{"compound": "amorphous InGaZnO4", "system": "O atom (bonded to 1 In and 2 Ga; 2.56 Å from the defect) at interstitial H (charge +1; as a hydroxyl; nearest metals Ga at 2.4 Å, Ga at 2.6 Å, In at 2.7 Å, In at 2.8 Å and In at 2.8 Å)", "method": "r²SCAN", "remark": "such values missed their lab check; a learned potential made the glass", "C_Q(¹⁷O) [MHz]": 5.82, "EFG asymmetry parameter η": 0.61}